Calculated properties

[r²SCAN] Sc3MgAu4 [R-3m, #166]: volume = 19.0 Å³/atom